PBE0-D3(BJ)/SMD//B3LYP-D4 with 12 explicit outer waters predicts that the aqueous equilibrium [Hg(H2O)6]²⁺ + CH2N5⁻ ⇌ [Hg(CH3N5)(OH)(H2O)2]⁺ + 3 H2O (ligand, in any protonation state: 5-aminotetrazolate) (remark: the same calculation in ωB97M-V/SMD missed its lab check; the method's mean absolute error on like measurements is 2.2 log units) has a decadic logarithm of the complexation constant at 25 °C of 8.7.
PBE0-D3(BJ)/SMD//B3LYP-D4 with no outer waters gives the complexation equilibrium [AlCl(H2O)5]²⁺ + Cl⁻ ⇌ [AlCl2(H2O)4]⁺ + H2O in water (remark: the same calculation in ωB97M-V/SMD missed its lab check; the method's mean absolute error on like measurements is 8.8 log units; a structure keeps a stray imaginary mode) a decadic logarithm of the complexation constant at 25 °C of 6.7.
ωB97M-V/SMD//B3LYP-D4 with no outer waters predicts that [SnCl(H2O)3]+ + Cl- = [SnCl2(H2O)2] + H2O (aqueous) (remark: this method missed its lab check; the method's mean absolute error on like measurements is 8.1 log units) has a decadic logarithm of the complexation constant at 25 °C of 9.6 and a ΔG°_rxn(25 °C) of -54.6 kJ mol⁻¹.
ωB97M-V/SMD//B3LYP-D4 with no outer waters predicts that [LaF2(H2O)6]+ + F- = [LaF3(H2O)5] + H2O (aqueous) (remark: this method missed its lab check; the method's mean absolute error on like measurements is 8.1 log units) has a decadic logarithm of the complexation constant at 25 °C of 9.3 and a ΔG°_rxn(25 °C) of -53.3 kJ mol⁻¹.
ωB97M-V/SMD//B3LYP-D4 with no outer waters predicts that the aqueous equilibrium [MnCl3(H2O)2]⁻ + Cl⁻ ⇌ [MnCl4]²⁻ + 2 H2O (remark: this method missed its lab check; the method's mean absolute error on like measurements is 8.1 log units) has a decadic logarithm of the complexation constant at 25 °C of 5.8 and a ΔG°_rxn(25 °C) of -33.4 kJ mol⁻¹.
r2SCAN-D4/SMD//B3LYP-D4 with no outer waters predicts that the aqueous equilibrium [Ga(H2O)6]³⁺ + C2H8N2 ⇌ [Ga(C2H8N2)(H2O)4]³⁺ + 2 H2O (ligand, in any protonation state: ethylenediamine) (remark: the same calculation in ωB97M-V/SMD missed its lab check; the method's mean absolute error on like measurements is 8.8 log units) has a decadic logarithm of the complexation constant at 25 °C of 17.8.
ωB97M-V/SMD//B3LYP-D4 with 12 explicit outer waters predicts that the aqueous-phase ligand exchange equilibrium [Ru(H2O)6]³⁺ + C2H3N3 ⇄ [Ru(C2H3N3)(H2O)5]³⁺ + H2O (ligand, in any protonation state: 1,2,3-triazole) (remark: this method missed its lab check; the method's mean absolute error on like measurements is 1.8 log units) has a decadic logarithm of the complexation constant at 25 °C of 7.8 and a ΔG°_rxn(25 °C) of -44.3 kJ mol⁻¹.
ωB97M-V/SMD//B3LYP-D4 with no outer waters predicts that [Ru(NH3)5(H2O)]²⁺(aq) + NH3(aq) ⇌ [Ru(NH3)6]²⁺(aq) + H2O (remark: this method missed its lab check; the method's mean absolute error on like measurements is 8.1 log units) has a decadic logarithm of the complexation constant at 25 °C of 6.2 and a ΔG°_rxn(25 °C) of -35.3 kJ mol⁻¹.
r2SCAN-D4/SMD//B3LYP-D4 with no outer waters predicts that [Ga(H2O)6]³⁺(aq) + C3H5O3⁻(aq) ⇌ [Ga(C3H5O3)(H2O)4]²⁺(aq) + 2 H2O (ligand, in any protonation state: L-lactate) (remark: the same calculation in ωB97M-V/SMD missed its lab check; the method's mean absolute error on like measurements is 8.8 log units) has a decadic logarithm of the complexation constant at 25 °C of 12.4.
PBE0-D3(BJ)/SMD//B3LYP-D4 with 12 explicit outer waters gives the complexation equilibrium [Ni(H2O)6]²⁺ + H2PO2⁻ ⇌ [Ni(H2PO2)(H2O)5]⁺ + H2O in water (ligand, in any protonation state: hypophosphite) (remark: the same calculation in ωB97M-V/SMD missed its lab check; the method's mean absolute error on like measurements is 2.2 log units) a decadic logarithm of the complexation constant at 25 °C of 3.2.
LC-ωPBE-D3(BJ)/SMD//B3LYP-D4 with no outer waters predicts that the aqueous complexation of the [Pb(NO3)(H2O)4]⁺ cation by the NO3⁻ anion to produce [Pb(NO3)2(H2O)2] + 2 H2O (ligand, in any protonation state: nitrate) (remark: the same calculation in ωB97M-V/SMD missed its lab check; the method's mean absolute error on like measurements is 8.8 log units; a structure keeps a stray imaginary mode) has a decadic logarithm of the complexation constant at 25 °C of 5.0.
DLPNO-CCSD(T)/CBS//B3LYP-D4 plus ωB97M-V/SMD solvation with no outer waters gives ligand substitution in water (C4H5NO4²⁻ + [Al(H2O)6]³⁺ ⇌ [Al(C4H5NO4)(H2O)3]⁺ + 3 H2O) (ligand, in any protonation state: iminodiacetate) (remark: the same calculation in ωB97M-V/SMD missed its lab check; the method's mean absolute error on like measurements is 9.5 log units) a decadic logarithm of the complexation constant at 25 °C of 32.1.
ωB97M-V/SMD//B3LYP-D4 with 12 explicit outer waters gives [Cu(NH3)3(H2O)2]²⁺(aq) + NH3(aq) ⇌ [Cu(NH3)4(H2O)]²⁺(aq) + H2O (remark: this method missed its lab check; the method's mean absolute error on like measurements is 1.8 log units) a decadic logarithm of the complexation constant at 25 °C of 3.5 and a ΔG°_rxn(25 °C) of -20.2 kJ mol⁻¹.
r2SCAN-D4/SMD//B3LYP-D4 with 12 explicit outer waters gives the aqueous-phase ligand exchange equilibrium [In(H2O)6]³⁺ + C7H6N2 ⇄ [In(C7H6N2)(H2O)5]³⁺ + H2O (ligand, in any protonation state: benzimidazole) (remark: the same calculation in ωB97M-V/SMD missed its lab check; the method's mean absolute error on like measurements is 1.9 log units) a decadic logarithm of the complexation constant at 25 °C of 3.1.
ωB97M-V/SMD//B3LYP-D4 with 12 explicit outer waters predicts that the aqueous equilibrium [AuCl3(H2O)] + Cl⁻ ⇌ [AuCl4]⁻ + H2O (remark: this method missed its lab check; the method's mean absolute error on like measurements is 1.8 log units) has a decadic logarithm of the complexation constant at 25 °C of 5.6 and a ΔG°_rxn(25 °C) of -32.1 kJ mol⁻¹.
LC-ωPBE-D3(BJ)/SMD//B3LYP-D4 with no outer waters gives the aqueous equilibrium [SnF3]⁻ + F⁻ ⇌ [SnF4]²⁻ (remark: the same calculation in ωB97M-V/SMD missed its lab check; the method's mean absolute error on like measurements is 8.8 log units) a decadic logarithm of the complexation constant at 25 °C of 0.4.
ωB97M-V/C-PCM//B3LYP-D4 with no outer waters gives the aqueous equilibrium [Cu(NO3)(H2O)5]⁺ + NO3⁻ ⇌ [Cu(NO3)2(H2O)4] + H2O (ligand, in any protonation state: nitrate) (remark: the same calculation in ωB97M-V/SMD missed its lab check) a decadic logarithm of the complexation constant at 25 °C of 2.7.
r2SCAN-D4/SMD//B3LYP-D4 with 12 explicit outer waters gives the aqueous-phase ligand exchange equilibrium [In(H2O)6]³⁺ + CH4N2O ⇄ [In(CH4N2O)(H2O)5]³⁺ + H2O (ligand, in any protonation state: urea) (remark: the same calculation in ωB97M-V/SMD missed its lab check; the method's mean absolute error on like measurements is 1.9 log units) a decadic logarithm of the complexation constant at 25 °C of 0.3.
ωB97M-V/SMD//B3LYP-D4 with no outer waters predicts that the reaction [Ca(H2O)9]²⁺ + C2H3O2⁻ ⇌ [Ca(C2H3O2)(H2O)6]⁺ + 3 H2O in aqueous solution (ligand, in any protonation state: acetate) (remark: this method missed its lab check; the method's mean absolute error on like measurements is 8.1 log units) has a decadic logarithm of the complexation constant at 25 °C of 8.7 and a ΔG°_rxn(25 °C) of -49.6 kJ mol⁻¹.
ωB97M-V/SMD//B3LYP-D4 with no outer waters gives aqueous complex formation ([Pt(H2O)4]^2+ + C2O4^2- = [Pt(C2O4)(H2O)2] + 2 H2O) (ligand, in any protonation state: oxalate) (remark: this method missed its lab check; the method's mean absolute error on like measurements is 8.1 log units) a decadic logarithm of the complexation constant at 25 °C of 24.1 and a ΔG°_rxn(25 °C) of -137.8 kJ mol⁻¹.
ωB97M-V/SMD//B3LYP-D4 with 12 explicit outer waters predicts that the aqueous complexation of the [Ag(H2O)4]⁺ cation by the C3H3N2⁻ anion to produce [Ag(C3H4N2)(OH)] + 3 H2O (ligand, in any protonation state: pyrazole) (remark: this method missed its lab check; the method's mean absolute error on like measurements is 1.8 log units) has a decadic logarithm of the complexation constant at 25 °C of 6.0 and a ΔG°_rxn(25 °C) of -34.2 kJ mol⁻¹.
PBE0-D3(BJ)/SMD//B3LYP-D4 with no outer waters predicts that [Cr(H2O)6]³⁺ + H2PO4⁻ ⇌ [Cr(H2PO4)(H2O)5]²⁺ + H2O in water (ligand, in any protonation state: phosphate) (remark: the same calculation in ωB97M-V/SMD missed its lab check; the method's mean absolute error on like measurements is 8.8 log units) has a decadic logarithm of the complexation constant at 25 °C of 12.0.
r2SCAN-D4/SMD//B3LYP-D4 with 12 explicit outer waters predicts that [Al(H2O)6]³⁺ + CH3O3S⁻ ⇌ [Al(CH3O3S)(H2O)5]²⁺ + H2O in water (ligand, in any protonation state: methanesulfonate) (remark: the same calculation in ωB97M-V/SMD missed its lab check; the method's mean absolute error on like measurements is 1.9 log units) has a decadic logarithm of the complexation constant at 25 °C of 0.8.
r2SCAN-D4/SMD//B3LYP-D4 with 12 explicit outer waters predicts that the aqueous equilibrium [AuI2]⁻ + I⁻ ⇌ [AuI3]²⁻ (remark: the same calculation in ωB97M-V/SMD missed its lab check; the method's mean absolute error on like measurements is 1.9 log units; a species often fell apart among outer waters) has a decadic logarithm of the complexation constant at 25 °C of -6.9.
PBE0-D3(BJ)/SMD//B3LYP-D4 with no outer waters gives the complexation equilibrium [Pd(H2O)4]²⁺ + C6H4N3⁻ ⇌ [Pd(C6H4N3)(H2O)3]⁺ + H2O in water (ligand, in any protonation state: benzotriazole) (remark: the same calculation in ωB97M-V/SMD missed its lab check; the method's mean absolute error on like measurements is 8.8 log units) a decadic logarithm of the complexation constant at 25 °C of 22.9.
PBE0-D3(BJ)/SMD//B3LYP-D4 with 12 explicit outer waters predicts that the aqueous equilibrium [Ag(CN)2]⁻ + CN⁻ ⇌ [Ag(CN)3]²⁻ (ligand, in any protonation state: cyanide) (remark: the same calculation in ωB97M-V/SMD missed its lab check; the method's mean absolute error on like measurements is 2.2 log units) has a decadic logarithm of the complexation constant at 25 °C of 3.1.
ωB97M-V/C-PCM//B3LYP-D4 with no outer waters predicts that ligand substitution in water (C6H4O2²⁻ + [Cr(H2O)6]³⁺ ⇌ [Cr(C6H4O2)(H2O)4]⁺ + 2 H2O) (ligand, in any protonation state: catecholate) (remark: the same calculation in ωB97M-V/SMD missed its lab check) has a decadic logarithm of the complexation constant at 25 °C of 63.9.
ωB97M-V/C-PCM//B3LYP-D4 with no outer waters gives [Ni(H2O)6]²⁺(aq) + C7H6N2(aq) ⇌ [Ni(C7H6N2)(H2O)5]²⁺(aq) + H2O (ligand, in any protonation state: benzimidazole) (remark: the same calculation in ωB97M-V/SMD missed its lab check) a decadic logarithm of the complexation constant at 25 °C of 4.5.
PBE0-D3(BJ)/SMD//B3LYP-D4 with no outer waters predicts that the complexation equilibrium [Pd(H2O)4]²⁺ + C2H2N3⁻ ⇌ [Pd(C2H3N3)(OH)(H2O)2]⁺ + H2O in water (ligand, in any protonation state: 1,2,4-triazole) (remark: the same calculation in ωB97M-V/SMD missed its lab check; the method's mean absolute error on like measurements is 8.8 log units) has a decadic logarithm of the complexation constant at 25 °C of 26.0.
ωB97M-V/C-PCM//B3LYP-D4 with no outer waters predicts that the aqueous-phase ligand exchange equilibrium [Fe(H2O)6]³⁺ + CH4N2O ⇄ [Fe(CH4N2O)(H2O)5]³⁺ + H2O (ligand, in any protonation state: urea) (remark: the same calculation in ωB97M-V/SMD missed its lab check) has a decadic logarithm of the complexation constant at 25 °C of 7.7.
LC-ωPBE-D3(BJ)/SMD//B3LYP-D4 with no outer waters gives the reaction [Sr(H2O)9]²⁺ + C5H7O2⁻ ⇌ [Sr(C5H7O2)(H2O)6]⁺ + 3 H2O in aqueous solution (ligand, in any protonation state: acetylacetonate) (remark: the same calculation in ωB97M-V/SMD missed its lab check; the method's mean absolute error on like measurements is 8.8 log units) a decadic logarithm of the complexation constant at 25 °C of 8.9.
ωB97M-V/SMD//B3LYP-D4 with 12 explicit outer waters plus a DLPNO-CCSD(T) correction found without them predicts that the displacement of one H2O from aqueous [Y(H2O)8]³⁺ by F⁻ to form [YF(H2O)7]²⁺ (remark: the same calculation in ωB97M-V/SMD missed its lab check; the method's mean absolute error on like measurements is 2.3 log units) has a decadic logarithm of the complexation constant at 25 °C of 6.5.